First-principles data

Compound	System	experimental value	Method	Remark	Result
ScSi in contact with GaP (110)	-	-	r2SCAN with HSE06 band edges	this method failed a lab check: a barrier's change between two contacts on one III–V crystal; this method failed a lab check: a barrier's change between two nitrides or other such compounds on Si or Ge	n-SBH 0.63 eV; p-SBH 1.61 eV
4H SiC (11-20)/eulytite-type Bi<sub>4</sub>Ge<sub>3</sub>O<sub>12</sub> (100) heterointerface	-	-	r2SCAN+rVV10 with HSE06 band edges	-	valence band step from Bi<sub>4</sub>Ge<sub>3</sub>O<sub>12</sub> to SiC 1.00 eV
cubic CuBr (110)/cubic AlP (110) heterointerface	-	-	r2SCAN+rVV10	not checked against measurements	valence band step from AlP to CuBr 0.75 eV; conduction band step from AlP to CuBr -0.26 eV
Cu<sub>3</sub>Au (111) on Sc-terminated ScB<sub>2</sub> (11−21)	-	-	r2SCAN+rVV10	-	interfacial cleavage energy 2.57 J/m2; min(W<sub>sep</sub>, 2γ_metal) 2.57 J/m2; Young contact angle θ<sub>Y</sub> 55 degrees; separation between the metal and substrate slabs 1.37 Å
Ti3SiC2 on 6H-SiC(000-1)	-	Ti3SiC2 on SiC (4H): Schottky barrier for holes 0.46 eV (1e+20 carriers per cm³, annealed ohmic contact, Al-implanted p-type (Al concentration given), thermionic field emission fit, contact resistivity vs temperature)	r2SCAN with HSE06 band edges	this method failed its lab check	n-SBH 0.24 eV; p-SBH 2.67 eV
crystalline Zr<sub>3</sub>MoN<sub>4</sub> gate electrode on ZrO<sub>2</sub>, with 7 O/nm² at the interface	-	-	r²SCAN	a learned potential made the glass	vacuum work function of the electrode cleaved from the insulator 5.345 eV
Ru<sub>2</sub>Si in contact with Si (111), with segregated Ir	-	-	r2SCAN with HSE06 band edges	this method failed its lab check	n-SBH 0.79 eV; p-SBH 0.33 eV
Hg<sub>0.25</sub>Mg<sub>0.75</sub>S<sub>0.4375</sub>Se<sub>0.5625</sub>–Hg<sub>0.3125</sub>Cd<sub>0.6875</sub>S<sub>0.875</sub>Te<sub>0.125</sub> heterointerface, coherently strained to (001)-oriented InP	-	-	HSE06 + spin-orbit coupling	-	conduction band step from Hg<sub>0.25</sub>Mg<sub>0.75</sub>S<sub>0.4375</sub>Se<sub>0.5625</sub> to Hg<sub>0.3125</sub>Cd<sub>0.6875</sub>S<sub>0.875</sub>Te<sub>0.125</sub> -0.706 eV; valence band step from Hg<sub>0.3125</sub>Cd<sub>0.6875</sub>S<sub>0.875</sub>Te<sub>0.125</sub> to Hg<sub>0.25</sub>Mg<sub>0.75</sub>S<sub>0.4375</sub>Se<sub>0.5625</sub> -0.606 eV; calculated E<sub>g</sub>(Hg<sub>0.25</sub>Mg<sub>0.75</sub>S<sub>0.4375</sub>Se<sub>0.5625</sub>) 2.430 eV; calculated E<sub>g</sub>(Hg<sub>0.3125</sub>Cd<sub>0.6875</sub>S<sub>0.875</sub>Te<sub>0.125</sub>) 1.118 eV
AlB2-type YSi<sub>2</sub> (10-10) on top of monoclinic HfSe<sub>3</sub> (001)	-	-	r2SCAN+rVV10 with HSE06 band edges	this method failed a lab check: a barrier's change between two metals on one substrate	n-SBH 0.44 eV; p-SBH 0.38 eV
Ni (111) on PbF<sub>2</sub> (111)	-	-	r2SCAN+rVV10	-	separation between the metal and substrate slabs 2.04 Å
SrZrO<sub>3</sub>–YInO<sub>3</sub> heterointerface, coherently strained to (001)-oriented SrZrO<sub>3</sub>	-	-	a dielectric-dependent hybrid + spin-orbit coupling	-	valence band step from YInO<sub>3</sub> to SrZrO<sub>3</sub> -0.704 eV; calculated E<sub>g</sub>(SrZrO<sub>3</sub>) 5.925 eV; calculated E<sub>g</sub>(YInO<sub>3</sub>) 4.627 eV
orthorhombic CaAg (010)/tetragonal HfO<sub>2</sub> (100) interface	-	-	r2SCAN+rVV10	this method failed a lab check: work of separation	work of separation (WoS) 1.83 J/m2
Cmc21 Si2N2O(010) on Fm-3m Ni(111)	-	-	r2SCAN+rVV10	an idealized interface; this method failed its lab check	ion-clamped inverse interfacial capacitance C<sub>i</sub>⁻¹ -2.5 m²/F; extra SiO₂-equivalent thickness with electronic screening only -0.9 Å
B in place of Si at the interface of TiN(111) on 4H-SiC(0001)	3.05×10¹⁴ per cm²	-	r²SCAN	the reference site may not be converged; an idealized interface; this method failed its lab check on Si and Ge	interface segregation energy relative to bulk 4H-SiC -0.42 eV
HfRh in contact with 6H-SiC (0001)	-	-	r²SCAN	-	interface energy per unit area 1.36 J/m2
cubic SrN<sub>2</sub>O<sub>6</sub> (100)/cubic GaAs (100) interface	-	-	r2SCAN+rVV10	-	work of separation (WoS) 0.33 J/m2; shortest interfacial contact distance 2.27 Å; interfacial dipole 0.03 eV
Ba (110) on VB (101)	-	-	r2SCAN+rVV10	-	interfacial cleavage energy 2.11 J/m2; min(W<sub>sep</sub>, 2γ_metal) 0.80 J/m2; Young contact angle θ<sub>Y</sub> 0 degrees; separation between the metal and substrate slabs 2.21 Å
interfacial arsenic impurity on silicon lattice sites, TiN(001) on Si(001)	2D concentration of 1.35×10¹⁴ atoms per cm²	-	r²SCAN	the reference site may not be converged; an idealized interface; this method failed its lab check	impurity energy at the interface relative to the Si interior -1.41 eV
Tm in contact with Cd<sub>2</sub>SeTe (001)	-	-	r²SCAN	-	interface energy per unit area -2.28 J/m2
fcc Ag (100)/tetragonal PbTiO<sub>3</sub> (100) interface	-	-	r2SCAN+rVV10	-	shortest interfacial contact distance 2.42 Å; interfacial dipole 0.64 eV
Al<sub>0.5</sub>Ho<sub>0.5</sub>O<sub>1.29</sub>N<sub>0.14</sub>/4H-SiC insulator-semiconductor interface	-	-	r2SCAN with hybrid band edges	a learned potential made the glass; this method failed a lab check: barrier for electrons; 4f levels left out	conduction band offset (Al<sub>0.5</sub>Ho<sub>0.5</sub>O<sub>1.29</sub>N<sub>0.14</sub> relative to 4H-SiC) 0.676 eV
fcc Au (111)/monoclinic Ba<sub>2</sub>ZnO<sub>3</sub> (010) interface	-	-	r2SCAN+rVV10	-	shortest interfacial contact distance 3.04 Å; interfacial dipole 2.54 eV
Mg<sub>3</sub>Be gate electrode on SiO<sub>2</sub>	-	-	r2SCAN with HSE06 band edges	a learned potential made the glass; doubtful	p-SBH 5.892 eV
Ga<sub>0.8</sub>Nb<sub>0.2</sub>O<sub>1.7</sub>/GaN insulator-semiconductor interface	-	-	r2SCAN with hybrid band edges	a learned potential made the glass	valence band offset (barrier for holes) 1.226 eV